Simulation summary

Mg₄Ag₃In [No. 123], point defect V(In)⁰, 64 atoms per supercell, pure elements as reference / r²SCAN / formation energy 0.46 eV
MnAu₄Ag [No. 123], (101)-oriented surface, 9.4-Å-thick slab / SCAN+rVV10 (remark: not the ground state) / magnetic moment 0.75 μB per atom
La₂FeCoO₆ [No. 148], point defect Pb(Co), 1 out of 4 / mTASK / net spin moment of the cell 31 μB / largest spin moment on one atom 4.264 μB
AuCu₂In₄, slab model of the (100) surface, thickness: approx. 11 Å, indexing: ordered cell, substitution: Cd for outermost In / optB88-vdW / calculated band gap 0.00 eV
SnBGe₁₀ [No. 1], far configuration / HSE (remark: doubtful: it includes the strain energy of another functional's geometry) / interaction energy of the pair (negative for attraction) 0.011 eV
CoNi₄ [No. 87] / r²SCAN / bulk modulus 219 GPa
Ga₆AlAs₄Sb₃ [No. 8], point defect Bi(Sb) (site 3 of 3), 1 out of 9 / r2SCAN+SOC (remark: doubtful: it includes the strain energy of another functional's geometry) / substitution energy 0.67 eV
YSn₃, slab model of the (111) surface, approx. thickness 11 Å, Pd instead of the outermost Sn / GGA-PBEsol (remark: doubtful) / density of states within about 0.2 eV of the Fermi level 0.331 states/eV per atom
Cs2MnSnTe4 [Fddd], (001) surface, 12.7 Å film / HSE / magnetic moment 0.62 μB per atom
Mg₄ZnGa, slab model of the (110) surface, approx. thickness 12 Å, Al instead of the outermost Ga / HSE / density of states within about 0.2 eV of the Fermi level 0.381 states/eV per atom
Ga₅AlN₃P₃ [No. 8] / r²SCAN / calculated widest gap near the Fermi level 0.439 eV / calculated gap between filled and empty levels 0.439 eV
SrWO₄ [No. 15], point defect Si(W), 1 out of 4 / r²SCAN / net spin moment of the cell 2 μB / largest spin moment on one atom 0.482 μB
Pd₃In [No. 194], (0001)-oriented surface, 9.1-Å-thick slab / HSE12 (remark: doubtful) / density of states within about 0.2 eV of the Fermi level 0.390 states/eV per atom
ScBi₂SbTe₆ [No. 6], nanosheet, 1 monolayer / HSE06+D3 / mean distance to the nearest neighbour 2.950 Å / height between the outermost atoms 7.372 Å / lattice constant a 4.259 Å / lattice constant b 7.440 Å
YRuGa₃ [No. 221], point defect Pb(Ga) (14-fold site), 1 out of 18 / GGA-PBEsol / substitution energy 0.07 eV
FeCo₄Pt₅ [No. 47], point defect Hᵢ⁰, 40 atoms per supercell, pure elements as reference / PET-OMat-S (machine-learned potential) / formation energy 0.32 eV
Mg₂ZrO₄ [No. 12] / AM05 / hole mass (harmonic mean over directions) 0.975 m_e
CsRb₃C₄O₄ [No. 38] / r²SCAN (remark: doubtful: the cell and its end members may not have kept one structure) / energy of mixing from CsCO and RbCO in the I4/mmm structure 8.260 meV/atom
Sc₃Pd₂ [No. 127], (100)-oriented surface, 10.9-Å-thick slab / PET-MAD-S 1.6 (machine-learned potential) / surface energy 1.55 J/m²
Ta2CdBr6 [C2/m] / HSE06+D3(BJ) / calculated band gap 0.00 eV
SrNiSnSi [No. 6] / SOGGA11 / calculated band gap 0.00 eV
CsRbSnBr₆ [No. 216] / LDA / elastic Debye temperature 149.9 K
CoV [Pm-3m], (110) surface, 6.1 Å film / optB88-vdW / calculated band gap 0.00 eV
Ga₂SeS [No. 160], point defect P(S), 1 out of 7 / rev-vdW-DF2 / calculated widest gap near the Fermi level 0.665 eV / calculated gap between filled and empty levels 0.000 eV
CePd₂Zn₃ [No. 191], point defect Ag(Zn), 1 out of 18 / GGA-PBEsol / lattice constant a 5.225 Å / lattice constant c 4.336 Å / mean distance from the doped site to its 8 nearest neighbours 2.686 Å / change in volume per atom 0.529 %
InAl₃Sb₄ [No. 160], (112̄0)-oriented surface, 4.4-Å-thick slab / GGA-PBEsol / surface energy 0.48 J/m²
Fe5Al2 [R-3m] / MEAM (force field) / bulk modulus 144 GPa
Pt3Cu2In [Cmmm], (010) surface, 6.0 Å film / HSE (remark: doubtful: it includes the strain energy of another functional's geometry) / surface energy 1.44 J/m²
RuZn₆ [No. 225] / PET-OMat-S (machine-learned potential) / formation energy -0.14 eV per atom
Pb8Se3Te5 [Pmm2], neutral Pb vacancy (site 2 of 6), 32-atom cell, from the pure elements / GGA-PBEsol / formation energy 1.88 eV
TiHfTaSe₆ [No. 1] / rev-vdW-DF2 / density of states within about 0.4 eV of the Fermi level 0.407 states/eV per atom
In₅P₂As₂Sb [No. 8], (010)-oriented surface, 4.3-Å-thick slab / r²SCAN / calculated band gap 1.89 eV